Calculated properties

* Langmuir–Hinshelwood step PtF* + H* → Pt* + HF* over Si-terminated PtSi(011) (b < a < c cell): rev-vdW-DF2 transition-state Pt–F bond length for the bond being broken 2.08 Å, F–H distance in the transition state, forming bond 1.47 Å, imaginary frequency of the transition state (magnitude, rigid slab) 379 cm-1, total net Bader charge of the adsorbed species in the TS geometry -0.89 e, ZPE correction to the forward barrier -0.08 eV